DFT results

Crystal	Space group	Case	Theory	Defect formation energy [eV]
orthorhombic Hf$_{3}$Co$_{2}$Si$_{3}$	Cmcm, orthorhombic	neutral V$_{\mathrm{Hf}}$, 4c position, (x, y, z) = (0, 0.13, 0.25), hafnium-rich environment	r2SCAN	3.75
CaFe2O4-type strontium indium oxide	-	neutral V$_{\mathrm{O}}$, 4c position, (x, y, z) = (0.48, 0.25, 0.28), oxygen-rich environment	r2SCAN	4.68
tetragonal Mg$_{30}$CdZnO$_{32}$	P4/mmm, tetragonal	neutral V$_{\mathrm{Mg}}$, site 8t at 0.25 0.5 0.25, Mg-rich	r2SCAN	7.36
triclinic silver bichromate	P$\bar{1}$, triclinic	neutral V$_{\mathrm{Cr}}$, Wyckoff position 2i (0.3, 0.66, 0.69), Cr-rich limit	r2SCAN	8.80